DFT results

formula & symmetry & system & theory & remark & WF [eV] \\
\hline
TiN & Fm$\bar{3}$m, No. 225 & free-standing 1.58 nm diameter [110] nanowire, 62 atoms per repeat, as Ti31N31 & PBEsol on rescaled r2SCAN geometries & this method missed its lab check on elements' work functions & 4.10 \\